We ran PBE+D3(BJ) on ordered In0.375Ga0.5Al0.125Se (P3m1) and found that its cell parameter a is 3.858 Å and its lattice parameter c is 32.51 Å.
When Cu2Sb (P4/nmm) is calculated with r2SCAN meta-GGA, the cell parameter a is 4.000 Å and the lattice parameter c is 6.061 Å. In the lab, it shows a = 3.99, c = 6.09 Å (Cu2Sb type).